compound, system, functional, remark, reaction energy (from the separated reactants to the adsorbed products) [eV]
clean W(110), "reaction Si(OH)(OtBu)3 → Si(OtBu)3* + OH* (Si(OH)(OtBu)3 = tris(tert-butoxy)(hydroxy)silane) at a full inhibitor layer of aniline (bound by aniline → C6H6N* + ½ H2; 2.7 per nm²), surface cell area 1.48 nm²", optB88-vdW//r²SCAN+rVV10, not checked against measurements, -0.78